DFT results

At the SevenNet-l3i5 (machine-learned potential) level, CoCu2 (I4/mmm) shows a ΔH_f of 0.1 eV per atom.

At the r2SCAN+D4 level, Al5P4As (Cm, monoclinic) (remark: doubtful: it includes the strain energy of another functional's geometry) shows a ΔH_f of -0.7 eV per atom.

According to PET-OMat-S (machine-learned potential), Ti4CuAg5 (Amm2, orthorhombic) has a ΔH_f of 0.1 eV per atom.

At the r2SCAN+rVV10 level, monoclinic RuP4 (remark: doubtful: it includes the strain energy of another functional's geometry) shows a ΔH_f of -0.5 eV per atom.

According to r²SCAN, perovskite CdHfO3 has a ΔH_f of -2.8 eV per atom.

At the MACE-MPA-0 (machine-learned potential) level, hexagonal ZrO (P-62m, hexagonal) shows a ΔH_f of -2.5 eV per atom.

According to r²SCAN, Ti2Al3 (I4/mmm) has a ΔH_f of -0.2 eV per atom.

At the HSE level, Ti4SnTe8 (F-43m, cubic) (remark: doubtful: it includes the strain energy of another functional's geometry) shows a ΔH_f of -0.7 eV per atom.

At the PBEsol+D3(BJ) level, InGa2AlAs4 (I-4, tetragonal) (remark: doubtful: it includes the strain energy of another functional's geometry) shows a ΔH_f of -0.2 eV per atom.

According to rVV10, Ga3B5N7As (R3m) has a ΔH_f of -0.5 eV per atom.

At the r²SCAN level, InAlS2 (P-1, triclinic) shows a ΔH_f of -1.0 eV per atom.

According to GGA-PBEsol, CsYSnCl6 (P312, trigonal) has a ΔH_f of -1.9 eV per atom.